Calculated properties

MgO (Fm-3m), Ag on Mg's site, charge +2, spin 1/2, about D4h symmetry, nucleus: Mg with 6 O at 2.05 to 2.17 Å, 3.03 Å from the atom with the most spin, mean of 8 alike by HSE (remark: the sign means little, as η is near 1) => ²⁵Mg quadrupolar coupling constant CQ -2.11 MHz, quadrupolar asymmetry parameter ηQ 0.99